DFT results

We ran DFT (PBEsol) on MgCu<sub>2</sub>SnTe<sub>4</sub> (P-42m, no. 111) and found that its density of states within about 0.2 eV of the Fermi level is 0.146 states/eV per atom, its shear modulus (Hill average) is 16.89 GPa, its Young's modulus (Hill average) is 45.43 GPa, its elastic constant C11 is 62.82 GPa, its elastic constant C12 is 41.67 GPa and its elastic constant C13 is 41.34 GPa.

When MnFeSn<sub>2</sub> (Fm-3m, no. 225) is calculated with DFT (r2SCAN), the energy of formation is 0.4 eV per atom.

When thallium niobate (TlNbO<sub>3</sub>) (R3m, no. 160) is calculated with HSE12, the calculated smallest direct gap is 3.019 eV, the hole mass (harmonic mean over directions) is 0.504 m_e, the elastic constant C11 is 183.8 GPa, the elastic constant C12 is 69.13 GPa, the elastic constant C13 is 36.51 GPa and the elastic constant C33 is 181.0 GPa.

When Zr2TiSn (P4/mmm) is calculated with optB88-vdW (remark: doubtful: the cell and its end members may not have kept one structure), the energy of mixing from Ti3Sn and Zr3Sn in the Pm-3m structure is 17.57 meV/atom.

We ran DFT (r2SCAN) on B<sub>3</sub>AlP<sub>2</sub>Sb<sub>2</sub> (P3m1, no. 156) and found that its density of states within about 0.2 eV of the Fermi level is 0.193 states/eV per atom.

When CuPt<sub>4</sub> (I4/m, no. 87) is calculated with DFT (r2SCAN), the volume is 15 Å³ per atom.

When ordered Ba<sub>0.5</sub>Sr<sub>0.5</sub>In<sub>2</sub>O<sub>4</sub> (P-31m, no. 162) is calculated with hybrid DFT (HSE06), the density is 5.474 g/cm³, the mean distance to the nearest neighbour is 2.141 Å, the lattice constant a is 5.837 Å, the lattice constant c is 8.351 Å and the mean distance from the In site to its 4 nearest neighbours is 2.039 Å.

When KLiSeO<sub>4</sub> (F-43m, no. 216) is calculated with LAK, the volume is 18 Å³ per atom.